Calculated properties

r2SCAN predicts that a substitutional Al impurity at the Si site next to a substitutional As impurity at the Si site (Al_Si–As_Si) in alpha-quartz silicon dioxide (charge 0, C1 symmetry, local vibrational mode: the only one, mostly of atoms other than the defect's Al, in a phonon gap) (remark: its lab check passed, but had no case like this) has a harmonic vibrational frequency of 991 1/cm.

LAK predicts that In₃Rh₂Ti₃ (P-62m) (r²SCAN geometry) has a specific Sharvin conductance, (0001) plane of 0.330 ×10¹⁵ S/m², a specific Sharvin conductance, (10-10) plane of 0.173 ×10¹⁵ S/m², a specific Sharvin conductance, (11-20) plane of 0.170 ×10¹⁵ S/m² and a specific Sharvin conductance, (10-11) plane of 0.309 ×10¹⁵ S/m².

r2SCAN gives Ru substituting for Al at the Σ3 (111)[1-10] symmetric tilt grain boundary in CsCl-type NiAl (one solute atom per 0.57 nm²) (remark: not checked against measurements) a Rice-Wang change in work of separation per solute atom, solute at its most stable site on either fracture surface (negative if embrittling) of -0.20 eV, a ΔW_sep per unit area with the solute on its preferred fracture surface, at the most stable site of -0.06 J/m² and a surface binding energy of the solute with respect to a substitutional site in bulk NiAl, most stable site on either fracture surface, negative for binding of -0.82 eV.

rev-vdW-DF2 predicts that a single ruthenium adatom on bare TiN(111) ending in Ti (remark: the same calculation in r2SCAN+rVV10 missed its lab check on metal adatoms; the program warned about an electronic state) has an adsorption energy referenced to the isolated gas-phase atom (negative if bound) of -7.025 eV.

PBEsol on rescaled r2SCAN geometries gives a free-standing 1.84 nm diameter [110] nanowire of IrAl (Pm-3m) (84 atoms per repeat, as Al42Ir42) (remark: this method missed its lab check on elements' work functions) a WF of 4.50 eV.

r2SCAN predicts that the 84 O atoms in amorphous mixed oxide of indium, gallium and zinc in the atomic proportions 1:3:6 (defect-free quenched configuration #1) (remark: such values missed their lab check; a learned potential made the glass) has a ¹⁷O C_Q magnitude averaged over all sites of 3.62 MHz, an average absolute ¹⁷O NQCC (C_Q) across the 34 sites bonded to 3 metal cations of 4.85 MHz and an average absolute ¹⁷O NQCC (C_Q) across the 49 sites bonded to 4 metal cations of 2.75 MHz.

r2SCAN-D4//ωB97X-D3(BJ) predicts that dissociative electron capture by gaseous WO₂Cl to give WOCl⁻ and atomic oxygen (remark: not checked against measurements; a ground state's spin is unsure) has a thermochemical onset at 0 K of 5.83 eV.

ωB97M-V//ωB97X-D3(BJ) predicts that the gas-phase dissociation HfF4(PMe3) → HfF4 + PMe3 (remark: not checked against measurements) has a ΔE_diss(0 K) of 0.90 eV.

rev-vdW-DF2 predicts that solid Mo(C5H5)(CF3)(CO)3 (CF3 has SMILES F[C-](F)F) (molecular crystal, space group P1, 1 formula unit per primitive cell) has a mass per unit volume of 2.072 g/cc and a lowest zone-centre optical phonon wavenumber of 37 1/cm.

r2SCAN on r2SCAN+rVV10 geometries predicts that a C atom (bonded to 3 H, and to Al and 2 Ru of the surface) of intact adsorbed CH3 on bare RuAl(110) (coverage 1.00 per nm²) has a Bader atomic charge q(C) in the electronic ground state of -0.57 e, a Bader charge on core-ionised C, counting the hole's positive charge of -1.30 e and a screening electrons gained by the adsorbate with the core hole (Bader count, which overstates charge transfer) of 0.60.

detailed balance with unit sticking on r2SCAN+rVV10//rev-vdW-DF2 predicts that SiO adsorbed on Mo(321) (remark: the same calculation in rev-vdW-DF2 missed its lab check on binding energies) has a log10 k_des (s⁻¹) at 200 °C of -36.9, a log10 k_des (s⁻¹) at 300 °C of -27.6 and a log10 k_des (s⁻¹) at 400 °C of -21.1.

HSE06 on r2SCAN+rVV10 geometries predicts that polar orthorhombic (Pca21) HfO2 ((111) film at 0% biaxial strain, lowest unconstrained path found for polarization reversal in 32 formula units) has a computed band gap (at the transition state) of 6.16 eV.

HSE06 on r2SCAN+rVV10 geometries gives polar orthorhombic ZrO₂ (space group 29) with cation-site Ba at 3.12% and compensating O vacancies on 1.56% of the O sublattice (epitaxially strained to the (001) plane of the polar phase at -2% biaxial strain, in its own lowest-energy orientation, single Zr₃₁BaO₆₃ SQS) (remark: not checked against measurements) a highest occupied state relative to that of the polar Pca2_1 film (anion alignment) of -0.07 eV and an E_CBM − E_CBM(polar Pca21 film), aligned at the anions of -0.10 eV.

CCSD(T)//ωB97X-D3(BJ) gives the electron-induced loss of a singly charged oxygen cation from gas-phase AsO₂I leaving neutral AsOI and 2 free electrons (remark: not checked against measurements) a thermochemical onset at 0 K of 16.59 eV.

HSE06 gives O vacancy near the amorphous HfO₂/amorphous In₃GaZn₂O₈ interface (0.5 Å from interface 1 in a-In₃GaZn₂O₈, coordinated by 1 Ga, 1 Hf and 1 Zn) (remark: one site in one model) an integrated spin density in charge state +2 of 0.00 μB and a shortest Ga–Hf separation across the vacancy, charge state +2 of 3.36 Å.

LDA on r2SCAN+rVV10 geometries gives a vacancy of Ba paired with a vacancy of O at the 180° domain wall on (100) in tetragonal BaTiO3 (epitaxially strained to SrTiO₃ along a and b, q = 0, defect sites (0, 0, 0) and (-0.5, -0.5, 0) in the nonpolar reference cell, 1 complex per 65 Å² of DW, DW constrained to migrate as a flat plane) (remark: not checked against measurements; the defect partly reverses its neighbours; may not be converged with the cell's length) a barrier to the wall stepping through the defect in the more favourable direction of 0.204 eV, a harder-direction activation barrier for a domain-wall step across the defect of 0.218 eV, a highest overall energy barrier for domain-wall motion past the defect in the easier direction of 0.412 eV and an overall energy barrier for the domain wall to pass the defect, harder direction of 0.439 eV.

r2SCAN+rVV10//rev-vdW-DF2 predicts that SiCl₂* dissociation to SiCl* + Cl* on CO/Rh(111) with 7.9 CO species/nm² (lateral cell area: 1.01 nm²) (remark: not checked against measurements; the slab's lower magnetic state isn't used) has an energy change of the surface reaction, each species adsorbed on its own of -0.19 eV.

PBE0-D3(BJ)//ωB97X-D3(BJ) gives gaseous BH2(tBu) (name: (tert-butyl)borane) (remark: not checked against measurements) an adiabatic ionization energy (rearranged cation) of 8.85 eV.

DD-RSH-CAM predicts that interstitial F in Ge4Se3S (P-1) (an ordered alloy) (remark: a lower state may be missing; this method missed its lab check) has a trap level E_t − E_v (+/−) of 0.98 eV and a trap depth E_c − E_t (+/−) of 0.45 eV.

LAK + Boltzmann transport with a constant mean free path gives Sr₂LiGe₃ (Pnnm) (after r2SCAN structural relaxation, unit cell with c < a < b) (remark: the same calculation in r2SCAN missed its lab check; so anisotropic that a polycrystal's value can lie far from the mean; numerically unsure, as it hardly conducts in one direction) a n_H(295 K) from the magnitude of the mean Hall coefficient of 0.370 ×10²² cm⁻³.

r2SCAN+rVV10 gives the reaction Ti* + WCl6(g) → [1 W in Ti's place, with 2 Cl adsorbed]* + TiCl4(g) at a top Ti atom (originally bonded to 5 O) on bare rutile TiO2(110) (1.15 nm² cell) (remark: not checked against measurements; sensitive to the slab's thickness) a calculated reaction energy of the conversion reaction of -1.33 eV.

LC-ωPBE-D3(BJ)/SMD//B3LYP-D4 gives Al–O bond cleavage in Al(OH)F(H₂O)-OAl(OH)₂(H₂O) (a cluster model of Al₂O₃) by HCl in aqueous solution (extra explicit H2O: 3, etchant: 1 mol/L, preassociated, pathway: metal binds incoming ligand first) (remark: this method missed its lab check; the metal has fewer neighbors than in many solids, so may react far more easily than its film; the metal may hold too few waters; ωB97M-V's barriers on metals are below measured ones; forms with a further bridge, which can be much lower, were left out) a maximum Gibbs energy rise from the reactants or any minimum to a later transition state at 25 °C of 70.6 kJ/mol and a common logarithm of the transition-state theory (TST) rate per bond per second with 1 molar pre-associated etchant at 25 °C of 0.4.

r2SCAN-D4/SMD//B3LYP-D4 gives the aqueous cleavage of the In-O bond of In(OH)2(H2O)-OZn(OH)(H2O)2 (a cluster model of an oxide of In, Ga, Zn or Sn, such as IGZO or ITO) by HCl (extra explicit H2O: 3, etchant: 1 mol/L, preassociated, pathway: metal binds incoming ligand first) (remark: this method missed its lab check; the metal has fewer neighbors than in many solids, so may react far more easily than its film; the metal may hold too few waters; ωB97M-V's barriers on metals are below measured ones; forms with a further bridge, which can be much lower, were left out) a maximum Gibbs energy rise from the reactants or any minimum to a later transition state at 25 °C of 33.5 kJ/mol and a common logarithm of the transition-state theory (TST) rate per bond per second with 1 molar pre-associated etchant at 25 °C of 6.9.

HSE06 on r2SCAN geometries predicts that SiGe:Sn (F-43m, N_Sn = 7.3×10²⁰ cm⁻³, 3.12% of Ge sites) (ordered-alloy model without spin-orbit coupling, periodic arrangement of neutral dopant atoms, undoped bulk r2SCAN cell dimensions) (remark: not checked against measurements) has a ratio of free-carrier concentration in the host bands to dopant concentration of 0.00, a computed undoped host band gap of 1.091 eV and a computed doped-supercell band gap (filled to empty bands, sampled k-points) of 1.067 eV.